{"compound": "Cu3AlTe4", "space_group": "P-43m", "system": "Co substituting for Al, 1 in 4", "method": "HSE06", "remark": "doubtful", "substitution energy [eV]": 1.71}
{"compound": "monoclinic Sb2AsS2", "space_group": "C2/m", "system": "substitutional sodium impurity at the antimony site (5-fold site), 1 of 12 replaced", "method": "HSE06+D3(BJ)", "substitution energy [eV]": -0.35}
{"compound": "β-TeO3", "system": "substitutional beryllium impurity at the tellurium site, 1 of 8 replaced", "method": "HSE06", "remark": "doubtful: it includes the strain energy of another functional's geometry", "substitution energy [eV]": 5.35}
{"compound": "hexagonal TiTaAlC", "space_group": "P-6m2", "system": "substitutional nitrogen impurity at the carbon site, 1 of 8 replaced", "method": "r2SCAN", "substitution energy [eV]": -1.24}
{"compound": "Ba3Fe2SnO9", "space_group": "P4/mmm", "system": "Cr substituting for Fe, 1 in 4", "method": "PBEsol", "remark": "doubtful", "substitution energy [eV]": -2.11}
{"compound": "tetragonal NbRh2Al3", "space_group": "P4/mmm", "system": "substitutional tin impurity at the aluminum site (8-fold site), 1 of 12 replaced", "method": "PBEsol", "substitution energy [eV]": 2.04}
{"compound": "Ti3NbMoAl3", "space_group": "P4mm", "system": "Ga substituting for Al (next to 4 Al, 4 Nb and 4 Ti), 1 in 12", "method": "r2SCAN", "substitution energy [eV]": -0.15}
{"compound": "monoclinic FeAs4", "space_group": "C2/m", "system": "substitutional carbon impurity at the arsenic site (next to 3 As and 1 Fe), 1 of 24 replaced", "method": "r2SCAN", "substitution energy [eV]": 3.20}
{"compound": "B2 PdAl", "system": "substitutional gallium impurity at the palladium site, 1 of 16 replaced", "method": "PET-OMAD-S (machine-learned potential)", "substitution energy [eV]": 1.96}
{"compound": "hexagonal Zr3AlN2", "space_group": "P63/mmc", "system": "substitutional hafnium impurity at the zirconium site (6-fold site), 1 of 24 replaced", "method": "HSE06", "substitution energy [eV]": 0.08}
{"compound": "trigonal Hf2S", "space_group": "P-3m1", "system": "substitutional tungsten impurity at the hafnium site, 1 of 18 replaced", "method": "r2SCAN", "substitution energy [eV]": 2.89}
{"compound": "orthorhombic Na2ZnSn2S6", "space_group": "Fdd2", "system": "substitutional mercury impurity at the sodium site, 1 of 8 replaced", "method": "PBEsol", "substitution energy [eV]": 2.83}
{"compound": "orthorhombic ordered MoS0.5Se1.5", "space_group": "Pmm2", "system": "substitutional iron impurity at the molybdenum site (site 3 of 4), 1 of 8 replaced", "method": "LDA", "remark": "doubtful: it includes the strain energy of another functional's geometry", "substitution energy [eV]": 2.51}
{"compound": "rhombohedral Nb2Mn3Pt", "space_group": "R-3m", "system": "substitutional silver impurity at the platinum site, 1 of 4 replaced", "method": "SevenNet-0 (machine-learned potential)", "substitution energy [eV]": 2.62}
{"compound": "tetragonal Pd5HgAs", "space_group": "P4/mmm", "system": "substitutional nickel impurity at the palladium site (12-fold site), 1 of 20 replaced", "method": "r²SCAN+rVV10", "substitution energy [eV]": 1.01}
{"compound": "trigonal K2SO3", "space_group": "P-3m1", "system": "substitutional nitrogen impurity at the oxygen site, 1 of 18 replaced", "method": "r2SCAN", "remark": "doubtful: it includes the strain energy of another functional's geometry", "substitution energy [eV]": 4.39}
{"compound": "SnPtO4", "space_group": "P2/m", "system": "Sb substituting for Sn, 1 in 4", "method": "r2SCAN", "remark": "doubtful", "substitution energy [eV]": 1.35}
{"compound": "tetragonal Ta4GaP", "space_group": "P4/mcc", "system": "substitutional aluminum impurity at the gallium site, 1 of 4 replaced", "method": "SOGGA", "remark": "doubtful: it includes the strain energy of another functional's geometry", "substitution energy [eV]": 0.40}
{"compound": "ilmenite-type CuVO3", "space_group": "R-3", "system": "substitutional antimony impurity at the copper site, 1 of 8 replaced", "method": "r2SCAN", "remark": "doubtful: two programs disagree under PBEsol", "substitution energy [eV]": 0.78}
{"compound": "six-layer hexagonal BaRuO3", "system": "substitutional manganese impurity at the ruthenium site (site 2 of 2), 1 of 6 replaced", "method": "PBEsol", "remark": "doubtful: the cells may be in different spin or electronic states, so their differences needn't come from the stated change", "substitution energy [eV]": -2.35}
{"compound": "monoclinic Ba2ZnO3", "space_group": "C2/c", "system": "substitutional hydrogen impurity at the oxygen site (site 1 of 4), 1 of 12 replaced", "method": "PBEsol", "substitution energy [eV]": 4.67}
{"compound": "trigonal HfZr2SnSe8", "space_group": "P-3m1", "system": "substitutional vanadium impurity at the tin site, 1 of 4 replaced", "method": "r²SCAN+rVV10", "substitution energy [eV]": -0.50}
{"compound": "CaNb6Sn6", "space_group": "P6/mmm", "system": "Pb substituting for Sn (site 2 of 3), 1 in 18", "method": "r2SCAN", "substitution energy [eV]": 0.49}
{"compound": "cubic Mn", "space_group": "Fm-3m", "system": "substitutional chromium atom, 1 of 27 replaced", "method": "MACE-MPA-0 (machine-learned potential)", "substitution energy [eV]": 0.31}
{"compound": "monoclinic ScIn2AlO6", "space_group": "C2/m", "system": "substitutional arsenic impurity at the oxygen site (3-fold site), 1 of 24 replaced", "method": "LDA", "remark": "doubtful: it includes the strain energy of another functional's geometry", "substitution energy [eV]": 6.76}
{"compound": "monoclinic Rb2OsF2Br4", "space_group": "C2/m", "system": "substitutional gallium impurity at the osmium site, 1 of 4 replaced", "method": "r²SCAN+D3(BJ)-ATM", "remark": "doubtful: it includes the strain energy of another functional's geometry", "substitution energy [eV]": -2.50}
{"compound": "triclinic InGa5Sb6", "space_group": "P1", "system": "substitutional lead impurity at the indium site, 1 of 4 replaced", "method": "r2SCAN", "remark": "doubtful", "substitution energy [eV]": 1.05}
{"compound": "Cr3Si-type V3Ge", "system": "substitutional arsenic impurity at the germanium site, 1 of 8 replaced", "method": "LDA", "remark": "doubtful: it includes the strain energy of another functional's geometry", "substitution energy [eV]": -0.68}
{"compound": "Pt3Cu2Al3", "space_group": "P4mm", "system": "Cd substituting for Cu (next to 8 Al and 4 Pt), 1 in 8", "method": "r²SCAN+rVV10", "substitution energy [eV]": 0.81}
{"compound": "trigonal ordered Hf0.5Ti1.5Al", "space_group": "P-3m1", "system": "substitutional niobium impurity at the hafnium site, 1 of 6 replaced", "method": "PBEsol", "substitution energy [eV]": 0.05}
{"compound": "orthorhombic Sc5Ga2Te", "space_group": "Fmmm", "system": "substitutional silicon impurity at the gallium site, 1 of 8 replaced", "method": "LDA", "remark": "doubtful: it includes the strain energy of another functional's geometry", "substitution energy [eV]": -0.61}
{"compound": "monoclinic BaPt2P3", "space_group": "P21/c", "system": "substitutional cobalt impurity at the platinum site (site 1 of 3), 1 of 8 replaced", "method": "PBEsol", "substitution energy [eV]": 1.25}